- Pd4Ag5 (Immm): MACE-MPA-0 (machine-learned potential) shear modulus (Hill average) 39.47 GPa, Young's modulus (Hill average) 105.8 GPa, Poisson's ratio (Hill average) 0.340, longitudinal speed of sound in a polycrystal 3.915 km/s, transverse speed of sound in a polycrystal 1.927 km/s, elastic Debye temperature 251.8 K